formula & space group & functional & result \\
\hline
Ba3AlSb2O9 & P-3m1, trigonal & r²SCAN & quadrupole coupling size (Sb) 17.0 MHz; highest NQR line (Sb) 5.10 MHz \\
Na3Ba(O2)4 & I4/mmm, tetragonal & r²SCAN & mean Bader charge (Na) 0.89 e; mean Bader charge (Ba) 1.63 e; mean Bader charge (O) -0.54 e \\
CaHfPd2 & P4/mmm, tetragonal & r²SCAN & mean Bader charge (Ca) 1.33 e; mean Bader charge (Hf) 1.71 e; mean Bader charge (Pd) -1.52 e \\
BaLaB12 & P4/mmm, tetragonal & r²SCAN & plasma frequency 4.10 eV; rms Fermi velocity 9.22 ×10⁵ m/s; resistivity times mean free path 27.3 ×10⁻¹⁶ Ω m²; lowest plasma frequency 3.61 eV; highest plasma frequency 4.33 eV; resistivity times mean free path along best axis 24.7 ×10⁻¹⁶ Ω m² \\